Calculations on Ni2GaPO6 [Cmcm] with r2SCAN yield a largest local magnetic moment (spin contribution) of 1.710 μ_B.

With PBE, we obtain for PdCs2I2F4 [C2/m, No. 12] ((010) in-plane biaxial strain of +1.2%) a computed smallest direct gap of 0.760 eV.